DFT results

[LAK] CrNbTe2O10 in P4 (remark: doubtful: it includes the strain energy of another functional's geometry): E_f = -1.6 eV/atom
[PET-OMat-S (machine-learned potential)] KSrWNbO6 in F-43m, #216: aggregate compressional wave velocity VP = 6.335 km/s, S-wave velocity of the polycrystalline material = 3.089 km/s, θD from elastic constants = 433.6 K
[MACE-MPA-0 (machine-learned potential)] HfVO4 in P-4m2, #115: volume = 10 Å^3/atom
[EAM (force field)] Zr4Mo5Fe3 in C2/m, #12, +2% uniaxial strain along [010]: volume = 17 Å^3/atom